Computed values

Calculations on ScP in P63/mmc, #194 with DFT (r2SCAN) yield an ε1 at 633 nm of 9.6 and an imaginary part of the dielectric function at 633 nm of 14.

Calculations on AlIr3Ti2 in Cmmm, #65 with DFT (r2SCAN) yield an ε1 at 633 nm of 14 and an imaginary part of the dielectric function at 633 nm of 17.

With DFT (r2SCAN), we obtain for LiEu2H4 in I4/mmm an ε1 at 633 nm of 3.9 and an imaginary part of the dielectric function at 633 nm of 7.4.

Calculations on Ga2Ag4La3 in C2/m, #12 with DFT (r2SCAN) yield an ε1 at 633 nm of -7.9 and an imaginary part of the dielectric function at 633 nm of 14.

With DFT (r2SCAN), we obtain for GaCo4Mn2Ge in R-3m, #166 an ε1 at 633 nm of 13 and an imaginary part of the dielectric function at 633 nm of 14.

Calculations on InSrBa in Pnma, #62 with DFT (r2SCAN) yield an ε1 at 633 nm of -5.1 and an imaginary part of the dielectric function at 633 nm of 12.

With DFT (r2SCAN), we obtain for InIrSm in P-62m, #189 an ε1 at 633 nm of 0.92 and an imaginary part of the dielectric function at 633 nm of 15.

With DFT (r2SCAN), we obtain for NbTi2Ge in P4/mmm, #123 an ε1 at 633 nm of -0.46 and an imaginary part of the dielectric function at 633 nm of 26.

Calculations on BiCoSc in F-43m, #216 with DFT (r2SCAN) yield an ε1 at 633 nm of 10 and an imaginary part of the dielectric function at 633 nm of 14.

With DFT (r2SCAN), we obtain for PtPdHf in P-3m1, #164 an ε1 at 633 nm of 1.7 and an imaginary part of the dielectric function at 633 nm of 14.

Calculations on Er2FeSi2 in C2/m with DFT (r2SCAN) yield an ε1 at 633 nm of 3.0 and an imaginary part of the dielectric function at 633 nm of 18.

With DFT (r2SCAN), we obtain for SnGaZn2 in I-42d, #122 an ε1 at 633 nm of 3.6 and an imaginary part of the dielectric function at 633 nm of 53.

With DFT (r2SCAN), we obtain for Hf4Sc3 in P63/m, #176 an ε1 at 633 nm of 4.4 and an imaginary part of the dielectric function at 633 nm of 21.

With DFT (r2SCAN), we obtain for GaIn4Mg3Ba2 in P-4m2, #115 an ε1 at 633 nm of -2.6 and an imaginary part of the dielectric function at 633 nm of 20.

Calculations on Ga4Ir2RuSr in R-3m, #166 with DFT (r2SCAN) yield an ε1 at 633 nm of 2.8 and an imaginary part of the dielectric function at 633 nm of 17.

With DFT (r2SCAN), we obtain for GaRhSc in Pnma, #62 an ε1 at 633 nm of 2.3 and an imaginary part of the dielectric function at 633 nm of 19.

With DFT (r2SCAN), we obtain for Ni2Y2SiC in Immm, #71 an ε1 at 633 nm of 6.2 and an imaginary part of the dielectric function at 633 nm of 11.

Calculations on TiFeCuGa in F-43m with DFT (r2SCAN) yield an ε1 at 633 nm of 5.6 and an imaginary part of the dielectric function at 633 nm of 15.

With DFT (r2SCAN), we obtain for Ta2InS4 in Imm2, #44 an ε1 at 633 nm of 9.3 and an imaginary part of the dielectric function at 633 nm of 4.8.

With DFT (r2SCAN), we obtain for Pt4Rh3 in Immm, #71 an ε1 at 633 nm of -28 and an imaginary part of the dielectric function at 633 nm of 26.

With DFT (r2SCAN), we obtain for Sc5Mg2Pd2Ga in P4/mbm an ε1 at 633 nm of -3.4 and an imaginary part of the dielectric function at 633 nm of 16.

Calculations on Ag5Cu2 in I4/mmm, #139 with DFT (r2SCAN) yield an ε1 at 633 nm of -15 and an imaginary part of the dielectric function at 633 nm of 1.8.

Calculations on LaMgPd in Pmma with DFT (r2SCAN) yield an ε1 at 633 nm of -7.5 and an imaginary part of the dielectric function at 633 nm of 16.

With DFT (r2SCAN), we obtain for MgFeRh4Ga2 in P4/mmm an ε1 at 633 nm of 7.0 and an imaginary part of the dielectric function at 633 nm of 25.